DFT results

Formula; Space group; System; Functional; Remark; Result
cubic InZnAuSc; F-43m; -; DFT (LDA); -; "density of states within about 0.2 eV of the Fermi level 0.318 states/eV per atom; mean Fermi velocity 7.818 10⁵ m/s"
tetragonal ZnCs2F5; P4/mmm; -1% biaxial strain in the (001) plane; hybrid DFT (HSE06); doubtful: the average over energy may be far from the value at the Fermi level itself, and can even change the other way; density of states within about 0.2 eV of the Fermi level 0.653 states/eV per atom
cubic Pt5Y; F-43m; on the lattice of YAu5; DFT-PBEsol; -; density of states within about 0.2 eV of the Fermi level 0.998 states/eV per atom
tetragonal MoTa2Si2; P4/mbm; -; DFT-PBEsol; -; "density of states within about 0.2 eV of the Fermi level 0.574 states/eV per atom; shear modulus (Hill average) 129.0 GPa; Young's modulus (Hill average) 326.2 GPa; elastic constant C11 404.6 GPa; elastic constant C12 149.9 GPa; elastic constant C13 167.2 GPa"
tetragonal Zn2Ca3Na; P4mm; on the lattice of SrCa3Zn2; DFT-PBEsol; -; density of states within about 0.2 eV of the Fermi level 0.761 states/eV per atom
rhombohedral AgInSe2 (AISe); R-3m; +0.75% uniaxial strain along [1-100]; r2SCAN+rVV10; -; "density of states within about 0.2 eV of the Fermi level 0.222 states/eV per atom; mean Fermi velocity 3.621 10⁵ m/s; energy relative to the unstrained cell 0.287 meV/atom; uniaxial stress, positive in tension 0.586 GPa"
trigonal YLa2O3; P-3m1; -1.2% biaxial strain in the (0001) plane; GAM; -; "density of states within about 0.2 eV of the Fermi level 0.607 states/eV per atom; energy relative to the unstrained cell 3.443 meV/atom; mean in-plane stress, positive in tension -2.124 GPa"
W2Co3Al; Cmmm; -; rSCAN; -; density of states within about 0.2 eV of the Fermi level 0.655 states/eV per atom
Au2AgCu; Immm; -; DFT-PBEsol; -; "density of states within about 0.2 eV of the Fermi level 0.262 states/eV per atom; mean Fermi velocity 11.04 10⁵ m/s; shear modulus (Hill average) 30.47 GPa; Young's modulus (Hill average) 85.89 GPa; Drude plasma energy (mean over directions) 8.063 eV; resistivity times mean free path, ρλ (mean over directions) 9.402 10⁻¹⁶ Ω m²"
tetragonal GaAu6Hf; P4/mmm; -; LAK; -; density of states within about 0.2 eV of the Fermi level 0.338 states/eV per atom
La2Ni2GaAs; P-6m2; -; HSEsol; -; density of states within about 0.2 eV of the Fermi level 0.525 states/eV per atom
ZrTiAu; I4mm; -; r2SCAN+SOC; -; "density of states within about 0.2 eV of the Fermi level 0.471 states/eV per atom; mean Fermi velocity 3.600 10⁵ m/s"
TaWMo2N4; P-3m1; at 6 GPa; DFT-PBEsol; -; density of states within about 0.2 eV of the Fermi level 0.325 states/eV per atom
orthorhombic Co2NbZr2; Immm; +3.6% biaxial strain in the (001) plane, other dimensions held; hybrid DFT (HSE06); -; "density of states within about 0.2 eV of the Fermi level 0.649 states/eV per atom; energy relative to the unstrained cell 48.07 meV/atom; mean in-plane stress, positive in tension 11.80 GPa"
tetragonal Mn3Ti2La; P4/mmm; -; PBEsol+U; -; "density of states within about 0.2 eV of the Fermi level 1.157 states/eV per atom; spin polarisation near the Fermi level -36.45 %; largest spin moment on one atom 2.431 μB"
tetragonal GaZnTaHf; I-4m2; -; WC; -; "density of states within about 0.2 eV of the Fermi level 0.565 states/eV per atom; mean Fermi velocity 4.702 10⁵ m/s"
BaTlS6I; P-6m2; -; OFR2; doubtful; density of states within about 0.2 eV of the Fermi level 0.293 states/eV per atom
cubic IrNbMoTi; F-43m; on the lattice of TiTaNbIr; PBEsol+SOC; -; "density of states within about 0.2 eV of the Fermi level 0.663 states/eV per atom; mean Fermi velocity 2.582 10⁵ m/s"
orthorhombic WV2Si6; C222; -; DFT (r2SCAN); -; density of states within about 0.2 eV of the Fermi level 0.434 states/eV per atom
tetragonal Al3Nb2; P4/m; -; DFT (LDA); -; density of states within about 0.2 eV of the Fermi level 0.513 states/eV per atom
Sc3TiCu4; P4/mmm; -; AM05; -; "density of states within about 0.2 eV of the Fermi level 0.886 states/eV per atom; spin polarisation near the Fermi level 14.49 %; largest spin moment on one atom 0.524 μB"
tetragonal AgZnTa; P4/nmm; on the lattice of TaAuAg; DFT (LDA); -; density of states within about 0.2 eV of the Fermi level 0.614 states/eV per atom
tetragonal Sn2Ag2Sr; I4/mmm; -; DFT (LDA); -; density of states within about 0.2 eV of the Fermi level 0.345 states/eV per atom
tetragonal Cd5SSe3Te; I4mm; -; DFT (r2SCAN); -; density of states within about 0.2 eV of the Fermi level 0.086 states/eV per atom